r2SCAN on r2SCAN+rVV10 geometries gives the reaction Ge-Se + CH3OH → Ge-OCH3 + H-Se of one molecule with one Ge-Se bond in vitreous GeSe (avg. over 3 typical bond sites) (remark: barely checked against measurements; a learned potential made the glass; probably about 0.2 eV too low, to judge by coupled cluster on molecules; many such bonds gave no path; at some sites a higher saddle may lie on the way) an activation energy E_a from the lowest-energy pre-reaction state at the bond of 2.21 eV.
RPBE//r2SCAN+rVV10 predicts that the reaction C3H8(g) → CH(CH3)2* + H* (dissociative adsorption; CH(CH3)2 goes to the In adatom and H to the In rest atom) at an adatom and the nearest rest atom (bare In and bare In) on 2×2 In adatom structure of clean InN(0001) (1.30 nm² surface cell) (remark: r2SCAN+rVV10 missed its lab check on barriers; its electronic state is in doubt; the path was followed in a higher electronic state; the surface has already gained unpaired spins) has a forward reaction barrier from the adsorbed state of 1.79 eV and an overall activation energy, largest rise from any state to a later one of 2.03 eV.
rev-vdW-DF2//r2SCAN+rVV10 gives the reaction Si-H* + BMe3 → Si-BMe2* + CH4 (ligand exchange on a hydrogen-ended surface) on H/Si(100)-(2×1) with one H at each end of every dimer (1.18 nm² supercell) (remark: not checked against measurements) a barrier height ΔE‡ referenced to the adsorbed reactant state of 0.91 eV, a transition-state energy relative to the separated reactants of 0.60 eV, an E(TS) − E(adsorbed products) of 0.98 eV and an effective activation barrier E_eff (maximum height of any state above any preceding state, desorption included) of 0.91 eV.
r2SCAN+rVV10 gives the etch step (*N)(*O)2SiF + HF(g) → (*N)(*O)SiF2 + *OH (HF breaking the Si-O back bond) on non-crystalline Si2N2O with functional groups at areal densities of 1.7 nm⁻² (NH2), 3.4 nm⁻² (OH) and 3.4 nm⁻² (NH) (reacting Si with initial Si–F 1.59 Å, Si–O 1.62 and 1.62 Å and Si–N 1.70 Å, 1.62 Å bond cleaved, 1.18 nm² supercell) (remark: this method missed its lab check on barriers; a higher saddle may lie on the way; its edge-sharing tetrahedra may be unusually reactive; one patch of a glass that a learned potential made; one site of one small amorphous model; the surface is metastable, as it has a lower form) a ΔE‡ relative to the adsorbed reactants of 1.10 eV, a transition-state energy relative to the separated reactants of 0.27 eV and a reverse barrier height of 0.73 eV.
RPBE//r2SCAN+rVV10 predicts that the etch step (*O)3Si(NH2) + HCl(g) → (*O)3SiCl + NH3(g) (HCl replacing NH2) on α-cristobalite SiO2(101) with 4.9 NH2 per nm² (1.63 nm² surface cell) (remark: r2SCAN+rVV10 missed its lab check on barriers; a higher saddle may lie on the way; a lower path may exist; a proton is already shared or passed in the adsorbed state; the saddle covers only a later part of the step; the surface is metastable, as it has a lower form) has a ΔE‡ relative to the adsorbed reactants of 1.32 eV.
r2SCAN on r2SCAN+rVV10 geometries predicts that the reaction In-O + NH3 → In-NH2 + H-O of one molecule with one In-O bond in vitreous In2O3 (at one representative 2.16 Å In–O bond, attacked In coordinated by 6 O, leaving O by 4 In at 100°, 110° and 127° to that bond) (remark: barely checked against measurements; a learned potential made the glass; other bonds change too; probably about 0.2 eV too low, to judge by coupled cluster on molecules; the search is unsure in glasses with a metal; includes the molecule's move from another atom, where it may react more easily) has an activation energy E_a from the lowest-energy pre-reaction state at the bond of 0.48 eV.
r2SCAN+rVV10 gives the etch step Cl2(g) → Cl (on a further Ge) + Cl (on a further Si), with the surface's Ge-Si parted (the first reaction of Cl2 near the Si-Ge dimer bond of (*GeH)(*Si)2SiH) on Si0.5Ge0.5(100)-(2×1), with one H on each dimer atom (at a site with one Si that starts bonded to H at 1.49, Si at 2.35, Si at 2.36 and Ge at 2.46 Å, 1.22 nm² cell) (remark: this method missed its lab check on barriers; a lower path may exist; another bond may react more easily; one random arrangement of the alloy) a ΔE‡ relative to the adsorbed reactants of 0.30 eV, a transition-state energy relative to the separated reactants of 0.04 eV, a reverse barrier height of 3.24 eV and an overall activation energy (maximum energy increase from any state to any subsequent state) of 0.30 eV.
HSE06-D3(BJ)//r2SCAN+rVV10 predicts that the reaction O-H* + NbCl5 → O-NbCl4* + HCl (first ligand exchange) on hydroxylated m-HfO2(-111) with 2.3 terminal and 2.3 bridging OH per nm² (1.31 nm² supercell) (remark: r2SCAN+rVV10 missed its lab check on barriers; other bonds change too; the saddle covers only part of the step) has a barrier height ΔE‡ referenced to the adsorbed reactant state of 0.87 eV, a transition-state energy relative to the separated reactants of -2.46 eV and a reverse barrier, transition-state energy minus that of an intermediate of 0.32 eV.
RPBE//r2SCAN+rVV10 gives the etch step (*C)3Si• + CH2F2(g) → (*C)3SiF + CH2F(g) (the dangling bond taking F from CH2F2) on SiC (4H polytype, (0001) surface, each top Si singly H-terminated) (0.98 nm² surface cell) (remark: r2SCAN+rVV10 missed its lab check on barriers; on the hexagonally stacked one of this polytype's two terraces; semilocal DFT tends to lower or remove radicals' barriers) a ΔE‡ relative to the adsorbed reactants of 0.85 eV, a transition-state energy relative to the separated reactants of 0.90 eV, an E(TS) − E(adsorbed products) of 2.02 eV and a ΔE_overall (maximum of later-state minus earlier-state energy, incl. desorption) of 0.90 eV.
RPBE//r2SCAN+rVV10 gives the reaction Si2Cl6(g) → Si2Cl5* + Cl* (dissociative adsorption) at two bonded surface atoms (bare Ge and bare Ge) on otherwise H-covered Ge(110) (1.36 nm² cell) (remark: r2SCAN+rVV10 missed its lab check on barriers) a forward reaction barrier from the adsorbed state of 0.67 eV, a transition-state energy relative to the separated reactants of 1.03 eV, an activation energy of the reverse reaction of 1.02 eV and an overall activation energy, largest rise from any state to a later one of 1.03 eV.
RPBE//r2SCAN+rVV10 predicts that the reaction NMe2* → NMe* + CH3* (ligand's decomposition on a metal; following HNMe2 → NMe2* + H) on clean Cu(111) (0.88 nm² surface cell) (remark: not checked against measurements) has a reaction barrier of 1.79 eV and an activation energy of the reverse reaction of 1.29 eV.
r2SCAN+rVV10 predicts that the ligand transfer O* + NbCl5 → O-NbCl4* + Cl*, which hands Cl to a top Al atom (originally bonded to 3 O) on bare a-Al2O3 (1.11 nm² surface cell) (remark: not checked against measurements; a higher saddle may lie on the way; a ligand has nearly transferred in the adsorbed state; one patch of a glass that a learned potential made) has an intrinsic barrier from the adsorbed state of 0.81 eV.
rev-vdW-DF2//r2SCAN+rVV10 gives the reaction O-InCl2* + H2O → O-InCl(OH)* + HCl (co-reactant's ligand exchange; following O-H* + InCl3 → O-InCl2* + HCl; the grafted In is bonded to one O and one OH of the surface) on hydroxylated rutile SnO2(110), with 4.7 terminal OH and 4.7 bridging OH per nm² (1.29 nm² cell) (remark: r2SCAN+rVV10 missed its lab check on barriers; sensitive to the slab's thickness) a forward reaction barrier from the adsorbed state of 1.06 eV, a transition-state energy relative to the separated reactants of 0.22 eV and a reverse activation barrier measured from the adsorbed final state of 0.04 eV.
r2SCAN+rVV10 gives the reaction CH3* + H* → CH4(g) (recombinative desorption) at two bonded surface atoms (In-CH3 and Sb-H) on otherwise clean InSb(110) (1.80 nm² cell) (remark: this method missed its lab check on barriers) a reaction barrier of 1.31 eV and a reverse activation barrier measured from the adsorbed final state of 2.20 eV.
r2SCAN+rVV10 predicts that the reaction N-GaMe2* + NH2 → N-GaMe(NH2)* + Me (ligand's substitution by a radical; following N-H* + GaMe3 → N-GaMe2* + CH4; the grafted Ga is bonded to one N and one NH2 of the surface) on NH2/H-terminated GaN(10-10), with one NH2 per surface Ga and one H per surface N (0.99 nm² surface cell) (remark: not checked against measurements) has a forward reaction barrier from the adsorbed state of 0.83 eV, a transition-state energy relative to the separated reactants of 0.61 eV, a reverse activation barrier measured from the adsorbed final state of 1.73 eV and a ΔE‡_overall, largest rise from any state to a subsequent one, desorption step included of 0.83 eV.
RPBE//r2SCAN+rVV10 predicts that the etch step NF3(g) → F (on 1 Ga) + NF2 (on 1 As) (NF3 breaking its N-F bond) on clean (110) facet of GaAs (1.35 nm² surface cell) (remark: not checked against measurements) has a ΔE‡ relative to the adsorbed reactants of 0.22 eV, a transition-state energy relative to the separated reactants of 0.42 eV, a reverse barrier height of 1.86 eV and an overall activation energy (maximum energy increase from any state to any subsequent state) of 0.42 eV.
RPBE//r2SCAN+rVV10 predicts that the etch step (*N)2(*NH)Si(NH2) + HF(g) + NH3(g) → (*N)(*NH)SiF(NH2) + *NH + NH3(g) (HF breaking the Si-N back bond (to *N), with NH3 as the proton's relay) on a-Si3N4 surface at coverages of 4.3 nm⁻² for NH2 and 4.3 nm⁻² for NH (initial d(Si-N) = 1.71, 1.71, 1.81, 1.85 Å at the reacting Si, 1.81 Å bond broken, cell area 1.16 nm²) (remark: r2SCAN+rVV10 missed its lab check on barriers; a lower path may exist; a proton is already shared or passed in the adsorbed state; its edge-sharing tetrahedra may be unusually reactive; one patch of a glass that a learned potential made; one site of one small amorphous model; the surface is metastable, as it has a lower form) has a ΔE‡ relative to the adsorbed reactants of 2.22 eV.
r2SCAN+rVV10 gives the reaction OH* + H2S → SH* + H2O (surface group's replacement) on hexagonal wurtzite ZnO(0001) surface hydroxylated with 5.6 bridge-bonded OH per nm² (1.08 nm² surface cell) (remark: not checked against measurements; a barrierless path may exist; a higher saddle may lie on the way; the polar slab has an unscreened field; the product isn't quite the equation's; the saddle covers only a later part of the step) a reaction barrier referenced to the starting point of the path of 0.36 eV and a transition-state energy relative to the separated reactants of -1.41 eV.
rev-vdW-DF2//r2SCAN+rVV10 gives the reaction Sb(CH3)3(g) → Sb(CH3)2* + CH3* (dissociative adsorption; Sb(CH3)2 goes to the P atom and CH3 to the Ga atom) at the two atoms of one dimer (bare Ga and bare P) on clean GaP(001)-2×4 reconstruction with mixed dimers (2.36 nm² supercell) (remark: r2SCAN+rVV10 missed its lab check on barriers) a barrier height ΔE‡ referenced to the adsorbed reactant state of 1.54 eV, a transition-state energy relative to the separated reactants of 0.71 eV and an activation barrier for the reverse reaction of 1.76 eV.
r2SCAN+rVV10 predicts that the reaction La-O + H2O → La-OH + H-O of one molecule with one La-O bond in vitreous La2O3 (bond with min. E_TS among those tested) (remark: barely checked against measurements; a learned potential made the glass; probably about 0.2 eV too low, to judge by coupled cluster on molecules; the search is unsure in glasses with a metal; the molecule may have easier ways to react; the attacked bond doesn't fully break) has an activation energy E_a from the lowest-energy pre-reaction state at the bond of 0.04 eV.
RPBE//r2SCAN+rVV10 gives the ligand transfer O* + COF2 → O-COF* + F*, which hands F to a top Y atom (originally bonded to 5 O) on bare bixbyite Y2O3(111) surface (1.94 nm² surface cell) (remark: not checked against measurements; a higher saddle may lie on the way; the saddle covers only a later part of the step) an intrinsic barrier from the adsorbed state of 0.56 eV and a transition-state energy relative to the separated reactants of -0.60 eV.
RPBE//r2SCAN+rVV10 gives the ligand transfer F* + HI → I* + HF, which hands I to the added Al atom (originally bonded to 5 F) on α-AlF3(01-12) with one added AlF3 unit (1.92 nm² cell) (remark: r2SCAN+rVV10 missed its lab check on barriers; the barrier may be largely the molecule's release from another site) an intrinsic barrier from the adsorbed state of 1.12 eV, a transition-state energy relative to the separated reactants of 1.01 eV and a reverse reaction barrier with the products still adsorbed of 0.73 eV.
rev-vdW-DF2//r2SCAN+rVV10 gives the etch step (*Cl)2(*O)TiCl2 → the surface without it + TiCl4(g) (TiCl4 leaving; once the site has reacted with 4 HCl) on bare anatase TiO2(001) (1.28 nm² cell) (remark: not checked against measurements; it's only for a move to another site; the saddle may be that of another motion; the surface is metastable, as it has a lower form) an activation energy E_a of 1.06 eV and a reverse reaction barrier with the products still adsorbed of 0.13 eV.
r2SCAN on r2SCAN+rVV10 geometries predicts that the reaction Si-H + HCl → Si-Cl + H2 of one molecule with one Si-H bond in H12Si108 model of a-Si:H with 10% H (bond with min. E_TS among those tested) (remark: barely checked against measurements; a learned potential made the glass; probably about 0.2 eV too low, to judge by coupled cluster on molecules; a higher saddle may lie on the way) has an activation energy E_a from the lowest-energy pre-reaction state at the bond of 1.03 eV.
ωB97M-V//r2SCAN+rVV10 predicts that the etch step *InCl + Cl2(g) → *InCl-Cl + Cl (on 1 As), where Cl is shared with In (Cl2 splitting its Cl-Cl bond; once the site has reacted with 1 Cl2) on bare InAs(110) (1.57 nm² cell) (remark: not checked against measurements; a barrierless path may exist; a higher saddle may lie on the way; a lower path may exist; the saddle covers only a later part of the step) has an activation energy referenced to the starting configuration of the path of 0.49 eV and a transition-state energy relative to the separated reactants of -2.19 eV.
RPBE//r2SCAN+rVV10 predicts that the reaction TiCl4 → TiCl3* + Cl* (dissociative adsorption) on bare Pd(111) (1.05 nm² cell) (remark: r2SCAN+rVV10 missed its lab check on barriers; its electronic state is in doubt) has a forward reaction barrier from the adsorbed state of 0.18 eV, a transition-state energy relative to the separated reactants of 0.50 eV, an activation energy of the reverse reaction of 0.41 eV and an overall activation energy, largest rise from any state to a later one of 0.50 eV.
HSE06-D3(BJ)//r2SCAN+rVV10 with a CCSD(T) cluster correction predicts that the reaction H(g) + NH2* → NH* + H2(g) (abstraction by a radical) at a surface C atom on otherwise H-covered diamond(110) (a neighbouring C bears H, 1.07 nm² cell) (remark: r2SCAN+rVV10 missed its lab check on barriers) has a forward reaction barrier from the adsorbed state of 0.32 eV, a transition-state energy relative to the separated reactants of 0.33 eV, a reverse activation barrier measured from the adsorbed final state of 0.75 eV and a ΔE‡_overall, largest rise from any state to a subsequent one, desorption step included of 0.33 eV.
rev-vdW-DF2//r2SCAN+rVV10 gives the reaction Si3H8(g) → Si2H5* + SiH3* (dissociative adsorption; Si2H5 goes to the Ge atom and SiH3 to the Sn atom) at neighbouring atoms of two dimers in one row (bare Ge and bare Sn) on otherwise hydrogen-terminated Ge(001) 2x1 surface (2.56 nm² surface cell) (remark: r2SCAN+rVV10 missed its lab check on barriers; a lower path may exist) a forward reaction barrier from the adsorbed state of 0.59 eV, a transition-state energy relative to the separated reactants of 0.03 eV, an activation energy of the reverse reaction of 1.60 eV and an overall activation energy, largest rise from any state to a later one of 0.59 eV.